First-principles data

| compound | space group | system | method | remark | E_form [eV] |
|---|---|---|---|---|---|
| Mn₂CoNi₅ | P4/mmm, no. 123 | neutral Mn monovacancy (next to 12 Ni), 32-atom simulation cell, with respect to the elemental phases | r²SCAN | - | 2.9 |
| ZrTaC₂ | R-3m, no. 166 | neutral interstitial B atom, 32-atom simulation cell, with respect to the elemental phases | OFR2 | doubtful: it includes the strain energy of another functional's geometry | 3.1 |